DFT results

[DFT-r2SCAN] m-hafnium dioxide, N replacing O adjacent to an O vacancy defect, 3-fold Hf-coordinated O site (mean distance 2.08 Å) and 3-fold Hf-coordinated O site (mean distance 2.08 Å), total magnetic moment 1 μB for q = +2 and 0 μB for q = +1, metastable configuration for q = +1 (remark: one charge is never the lowest (negative U); the host also self-traps holes; such energies were too low in their lab check): Eem for hole capture at q = +1 (vertical, if radiative) = 0.08 eV, Franck-Condon photoionization energy for hole release from charge +2 = 2.26 eV